Computed values

Crystal  Space group  Case  Theory  Standard deviation of the hydrogen adsorption energy over the BEEF-vdW ensemble [eV]
Sc2Hf2N3  C2/m  (001) surface  the study of adsorption in BEEF-vdW (on RPBE's structures)  0.13